First-principles data

monoclinic Hg2Be3Se3Te2 in Cm, no. 8; HSE; volume 23 Å³/atom